Calculated properties

pristine (010) facet of Pnma NiSi (smallest lattice constant b), surface Ni atom (bonded to 3 Si, and to N of the adsorbate; 0.2 Å above the adsorbate-free surface's top heavy atom) beside reacted NF3 (split into N (on Ni and Si) and 3 × F (on Si)), coverage 0.89 per nm² by r2SCAN+rVV10 (remark: the thin slab distorts; the surface is metastable, as it has a lower form; other products may be lower) => minimum bond distance r_min(Ni–Si) 2.27 Å, largest bonded Ni–Si distance 2.40 Å, Ni–N(ads) bond length 1.89 Å